Computed values

Mo₄N₃ (Imm2) was studied in r2SCAN, where its phonon-limited resistivity at 300 K along the best direction equals 38.97 μΩ cm.